Task: estimate the rev-vdW-DF2 result for hexafluorobutadiene adsorbed on bare cubic TaN(100), distorted (molecularly adsorbed at 0.65 per nm²) (remark: the thin slab distorts; the surface is metastable, as it has a lower form; at best metastable, as a reacted form is lower in r2SCAN+rVV10).
Answer: shortest bond from adsorbate C to surface Ta 2.28 Å